PBEsol on r2SCAN geometries predicts that a primary Ge recoil in SiGe [F-43m, cubic] (PKA coordinated by 4 Si, 144-atom supercell, 0 K, recoil direction [0.17 -1 0.01], 48° from the direction to a bonded neighbor, impact parameter 1.6 Å with the Si atom 4.3 Å ahead, single trajectory, PKA energy 18.8 eV) (remark: not checked against measurements) has a total formation energy of the relaxed residual defects of 5.36 eV.

HSE06 on r2SCAN geometries gives a Ga atom (bonded to 5 O; 2.50 Å from the defect) at interstitial H (charge +1; as a hydroxyl; nearest metals Ga at 2.3 Å, Ga at 2.5 Å, Ga at 2.6 Å, In at 2.7 Å and In at 3.5 Å) in amorphous In-Ga-Zn oxide (In:Ga:Zn = 2:2:1) (remark: such values missed their lab check; a learned potential made the glass; includes a lasting rearrangement of the glass) a ⁷¹Ga quadrupole coupling C_Q (eQV_zz/h) of -22.7 MHz.

ωB97M-V//ωB97X-D3(BJ) predicts that the silyl-transfer reaction Nb(CH3O)5 + SiH4 → Nb(CH3O)4(SiH3) + CH3OH in the gas phase (remark: not checked against measurements) has an enthalpy of the singlet transition state relative to the separated reactants at 298 K of 130.8 kJ/mol.

r2SCAN+rVV10//rev-vdW-DF2 gives the reaction SiH2I2* → SiHI2* + H* on Si-terminated ZrSi2(021) (axes c < a < b) (remark: not checked against measurements) a surface reaction energy ΔE, each adsorbate in its own cell of -1.44 eV.

PBE0-D3(BJ)/SMD//B3LYP-D4 predicts that Ge-Ge bond scission by HF(aq) in Ge(GeH3)(SiH3)(OH)-GeH3 (a molecular model of SiGe) (explicit solvation by 3 extra waters, 1 molar etchant, direct channel, not via an adduct) (remark: this method missed its lab check) has a ΔG(separated reactants → reactant complex) at 25 °C of 13.4 kJ/mol, a ΔGTS vs. isolated reactants (Ge–F formation + Ge–Ge scission + 2 H transfers, T = 25 °C) of 135.2 kJ/mol and a relative Gibbs energy of the post-reaction complex (25 °C, separated reactants as zero) of 20.4 kJ/mol.

PBEsol on rescaled r2SCAN geometries predicts that a free-standing (110) nanofilm (thickness 0.67 nm) of rhodium [Fm-3m, cubic] (5 atomic planes, ordered array of 9.8 Cl adatoms per nm² on the upper surface, at 300 K, current flow in the [1-10] direction) (remark: not checked against measurements; functionals differ widely on its moments; the adsorbed atoms are so close that they probably repel and overlap) has a Sharvin conductance per width GSh/W at a Fermi-level offset of -0.2 eV of 12.6 G₀/nm, a Sharvin conductance per width GSh/W at a Fermi-level offset of -0.1 eV of 13.6 G₀/nm, a Sharvin conductance per width GSh/W at a Fermi-level offset of +0.1 eV of 14.5 G₀/nm and a Sharvin conductance per width GSh/W at a Fermi-level offset of +0.2 eV of 15.8 G₀/nm.

rev-vdW-DF2//r2SCAN+rVV10 predicts that WCl5/α-Al2O3(0001) (clean surface) (associative (non-dissociative) adsorption at 0.73 nm⁻²) (remark: not checked against measurements; at best metastable, as a reacted form is lower in r2SCAN+rVV10; a bond of the surface opens) has a binding energy to the surface (negative if bound) of -2.93 eV.

ωB97X-D3(BJ) predicts that the reactant complex of the gas-phase ligand exchange NbH3Cp2 + Al(CH3)3 → NbH2(CH3)Cp2 + AlH(CH3)2 (2S+1 = 1) has an entropy change from the isolated reactants at 298 K and 1 bar of -175.1 J/(mol K), a Nb–Al distance for the extra bond between the two reactants of 3.42 Å, a Nb-Al Mayer bond order (extra bond between the reactants) of 0.23 and a Hirshfeld charge of the first reactant fragment of 0.30 e.

HSE06 gives Sn replacing Zn in indium gallium zinc oxide [R3m, rhombohedral] (remark: a further charge may be stable) a maximum stable charge state, q_max of 2 e and a lowest value of q among the stable charge states of 0.00 e.

r2SCAN gives Cu [Fm-3m] (under a constant hydrostatic pressure of 8 GPa, in tension along [111], other stresses relaxed, stress and strain counted from the hydrostatic state) (remark: past the first instability in r2SCAN) a transverse strain perpendicular to the loading direction and to [1-10] at 27.5% tensile strain of -3.6 % and a transverse strain perpendicular to the loading direction and to [1-10] at 30% tensile strain of -3.8 %.

ωB97M-V//r2SCAN+rVV10 predicts that the reaction N-H* + MoF6 → N-MoF5* + HF on AlN(0001) with 3/4 ML NH2 and 1/4 ML NH3 on the top-layer Al atoms (1.00 nm² periodic slab model) (remark: r2SCAN+rVV10 missed its lab check on barriers; a lower path may exist; a proton moves first, over the path's highest saddle; other bonds change too; the polar slab has an unscreened field) has a transition-state energy (relative to the separated reactants, after a proton's move) of -0.99 eV.

TASK predicts that an O vacancy near the interface of SiO2 on 4H-SiC(1-100) (1.2 Å into the amorphous SiO2 from interface 2, at a site bonded to 2 Si) (remark: one site in one model; the same calculation in HSE06 missed its lab check) has an effective Hubbard correlation energy U of the defect at charge +1 of -0.14 eV.